DFT results

We ran AMSET without the carriers' screening of phonons (r2SCAN's bands fitted to HSE06's, with spin-orbit coupling) on Cu6 Hf1 I1 Ta1 Te7 (space group Cm) and found that its polar optical phonon (POP) fraction of intrinsic electron scattering at 300 K is 78 %, its n-type power factor anisotropy at 300 K (AMSET, best-axis peak over worst-axis value at the same doping) is 2.9, its (S²σ)_max along the best-performing axis (n-type, T = 300 K, AMSET) is 27.0 μW/(cm K²), its n-type electrical conductivity from AMSET at a carrier density of 10¹⁹ cm⁻³ and T = 300 K is 50 S/cm and its AMSET carrier mobility at an n-type doping level of 10¹⁹ cm⁻³ and T = 300 K is 31 cm2/V·s.
We ran r2SCAN meta-GGA on In1 O6 Sn1 Ta1 (space group P321) and found that its volume is 12.2 A^3/atom.
We ran r2SCAN+U on Cu1 Na1 O2 (space group Cmcm) (temperature: 300) and found that its lattice thermal conductivity along the most conductive direction at 300 K (BTE, r2SCAN+U) is 33.82 W m-1 K-1, its κ_l,avg (300 K, isotopically pure, BTE, r²SCAN+U) is 15.14 W m-1 K-1, its four-phonon scattering fraction for heat-carrying modes at 300 K from the Boltzmann transport equation with r2SCAN+U is 13.0 %, its r2SCAN+U BTE phonon MFP at 50% thermal conductivity accumulation at 300 K is 17.5 nm, its BTE-calculated LTC along the a axis at 300 K using r2SCAN+U is 33.82 W m-1 K-1 and its lattice contribution to the thermal conductivity along b at 300 K (Peierls–Boltzmann equation, r2SCAN with a Hubbard U correction) is 4.88 W m-1 K-1.
When Sn1 Zr2 (space group I4/mcm) is calculated with r2SCAN meta-GGA, the modulus of elasticity in shear is 69 GPa and the Young's modulus (Y) is 171 GPa.